Calculated properties

WMnCoIr (space group #47) by r²SCAN => W local moment -0.45 μB, Mn local moment 2.75 μB, Co local moment -1.29 μB, Ir local moment -0.06 μB
FrTiTe2 (space group C2/c) by r2SCAN+rVV10 => Ti local moment 0.89 μB, Te local moment -0.05 μB
Tutton salt Tl2Co(SeO4)2·6H2O by r2SCAN+U => Co local moment 2.64 μB
Heusler TiMnCo2 (space group Fm-3m) by r²SCAN => Ti local moment -0.63 μB, Mn local moment 3.35 μB, Co local moment 1.42 μB